Calculated properties

HSE06 + spin-orbit coupling gives holes in WO3 in Im-3 a thermopower at 900 K for a doping level of 1e+18 cm⁻³ of 902 μV K⁻¹, a thermopower at 900 K for a doping level of 1e+19 cm⁻³ of 704 μV K⁻¹, a thermopower at 900 K for a doping level of 1e+20 cm⁻³ of 505 μV K⁻¹ and a thermopower at 900 K for a doping level of 1e+21 cm⁻³ of 306 μV K⁻¹.
HSE06 + spin-orbit coupling predicts that electrons in Cu2CdGeSe2S2 in Fmm2, no. 42 has a thermopower at 900 K for a doping level of 1e+18 cm⁻³ of -404 μV K⁻¹, a thermopower at 900 K for a doping level of 1e+19 cm⁻³ of -218 μV K⁻¹ and a thermopower at 900 K for a doping level of 1e+20 cm⁻³ of -102 μV K⁻¹.
r²SCAN + spin-orbit coupling predicts that holes in MoN2 in P-6m2 (remark: The undoped crystal's own electrons and holes change the coefficient by 10 μV/K or more up to 10¹⁸ per cm³ at 900 K, and the second set's often at heavier doping and lower temperature too. Those values hang on the gap, and on giving electrons and holes the same relaxation time. r2SCAN usually makes a gap too narrow. HSE06 gives these bands a gap of 1.17 eV) has a thermopower at 900 K for a doping level of 1e+18 cm⁻³ of 542 μV K⁻¹, a thermopower at 900 K for a doping level of 1e+19 cm⁻³ of 392 μV K⁻¹, a thermopower at 900 K for a doping level of 1e+20 cm⁻³ of 216 μV K⁻¹ and a thermopower at 900 K for a doping level of 1e+21 cm⁻³ of 101 μV K⁻¹.
r²SCAN + spin-orbit coupling predicts that electrons in Li4Ca3Si2N6 in C2/m, no. 12 has a thermopower at 900 K for a doping level of 1e+18 cm⁻³ of -635 μV K⁻¹, a thermopower at 900 K for a doping level of 1e+19 cm⁻³ of -437 μV K⁻¹, a thermopower at 900 K for a doping level of 1e+20 cm⁻³ of -242 μV K⁻¹ and a thermopower at 900 K for a doping level of 1e+21 cm⁻³ of -79 μV K⁻¹.
r²SCAN + spin-orbit coupling gives electrons in In4GeS4 in Pa-3, no. 205 a thermopower at 900 K for a doping level of 1e+18 cm⁻³ of -414 μV K⁻¹, a thermopower at 900 K for a doping level of 1e+19 cm⁻³ of -224 μV K⁻¹ and a thermopower at 900 K for a doping level of 1e+20 cm⁻³ of -81 μV K⁻¹.
HSE06 + spin-orbit coupling gives electrons in scotlandite (lead sulfite) a thermopower at 900 K for a doping level of 1e+18 cm⁻³ of -752 μV K⁻¹, a thermopower at 900 K for a doping level of 1e+19 cm⁻³ of -554 μV K⁻¹, a thermopower at 900 K for a doping level of 1e+20 cm⁻³ of -358 μV K⁻¹ and a thermopower at 900 K for a doping level of 1e+21 cm⁻³ of -177 μV K⁻¹.
HSE06 + spin-orbit coupling gives electrons in Na4Ti5O12 in C2/m a thermopower at 900 K for a doping level of 1e+18 cm⁻³ of -819 μV K⁻¹, a thermopower at 900 K for a doping level of 1e+19 cm⁻³ of -621 μV K⁻¹, a thermopower at 900 K for a doping level of 1e+20 cm⁻³ of -422 μV K⁻¹ and a thermopower at 900 K for a doping level of 1e+21 cm⁻³ of -226 μV K⁻¹.
HSE06 + spin-orbit coupling predicts that electrons in MgAl2SiN4 in I-42m, no. 121 has a thermopower at 900 K for a doping level of 1e+18 cm⁻³ of -516 μV K⁻¹, a thermopower at 900 K for a doping level of 1e+19 cm⁻³ of -320 μV K⁻¹ and a thermopower at 900 K for a doping level of 1e+20 cm⁻³ of -144 μV K⁻¹.